Mo (110), bare, reaction MoO2Br2 → MoOBr2* + O*, 1.12 nm² cell by r²SCAN+rVV10 (remark: this method missed its lab check on barriers; a higher saddle may lie on the way; a structure isn't fully relaxed; an unconfirmed saddle) => ΔETS (vs. separated reactants) -5.58 eV
hexagonal lanthana, H interstitial defect (Hᵢ), net spin 1 μB at charge 0 and 0 μB at charge -1, in a metastable form at charge 0 by HSE06 + one-dimensional multiphonon theory (remark: one charge is never the lowest (negative U); the host also self-traps holes; from an extrapolated curve; other routes probably dominate; near or past the s-wave limit, so it only shows fast capture; such values missed their lab check badly, and real capture can be far faster) => direct multiphonon-emission cross section for valence-band hole capture at 300 K, q = -1 4.8e-15 cm², direct multiphonon-emission cross section for valence-band hole capture at 150 K, q = -1 4.6e-15 cm², direct multiphonon-emission cross section for valence-band hole capture at 450 K, q = -1 5.2e-15 cm², hole capture coefficient Cp at 300 K by direct multiphonon capture, initial charge state -1 3.7e-08 cm³/s, Ea(σp) near 300 K, q = -1 before capture 0.01 eV
adsorbed layer of CN on Si-terminated Mo₃Si(110), 1.35 nm² cell by RPBE//rev-vdW-DF2 (remark: not checked against measurements; the surface itself rearranges; at best metastable in rev-vdW-DF2; may be far too high, as forms that rebuild the surface were set aside) => mean energy of formation per adspecies at a surface density of 13.3 nm⁻², relative to CH₄(g), NH₃(g) and H₂(g) 3.55 eV
gas-phase ion-pair formation e⁻ + InMe2(iBu) → InMe(iBu)⁺ + CH3⁻ + e⁻ by ωB97M-V//ωB97X-D3(BJ) (remark: not checked against measurements) => thermodynamic threshold energy at 0 K 8.25 eV